DFT results

Crystal, Case, Functional, Remark, Result
"β-Si3N4(0001) (6.0 NH2/nm², 6.0 NH/nm²)", surface N atom (bonded to 3 Si; 1.2 Å below the surface's top heavy atom; one of 3 alike), r²SCAN ΔSCF on r²SCAN+rVV10 geometries, "its lab check passed, but had no case like this", "core-level N 1s binding energy (from the vacuum level, calibrated to one measured line) 400.59 eV; core-level N 1s binding-energy shift (relative to the substrate's own line) 0.17 eV; initial-state part of the N 1s shift (relative to the substrate's own line) -0.10 eV; final-state (screening) part of the N 1s shift (relative to the substrate's own line) 0.27 eV"
α-cristobalite SiO2(101) with 4.9 single silanols per nm², "N atom (in C4H12N2Si; bonded to 2 C and Si; N-C 1.38 to 1.46 Å, N-Si 1.74 Å) of the adsorbed product of the step O-SiH(NMe2)2* + H → O-SiH(NMe2)(NMeCH2)* + H2 (earlier: SiH(NMe2)3 binds at O-H and loses NMe2 as HNMe2), coverage 0.61 per nm²", PBEsol ΔSCF on r²SCAN+rVV10 geometries, "its lab check passed, but had no case like this; the product may have lower forms", "core-level N 1s binding energy (from the vacuum level of the adsorbate-free surface, calibrated to one measured line) 404.99 eV"